[LDA] Zr3C [R-3c] (remark: doubtful: it includes the strain energy of another functional's geometry): ΔHf = -0.41 eV atom⁻¹
[PET-MAD-S 1.6 (machine-learned potential)] TiNbGe2Si2 [C2, monoclinic], +1.6% (100) biaxial strain: elastic strain energy = 7.715 meV per atom, average in-plane stress (tensile positive) = 4.984 GPa
[r2SCAN+rVV10] ScGaSe2Te [R3m, rhombohedral]: calculated energy gap = 0.32 eV
[PBE+D3(BJ)] WVS2Se2 [P3m1, trigonal]: density = 6.939 g cm⁻³, ⟨dNN⟩ = 2.417 Å, length of lattice vector a = 3.220 Å, cell parameter along the c axis = 12.17 Å, ⟨d⟩ from the W site to its 6 NNs = 2.471 Å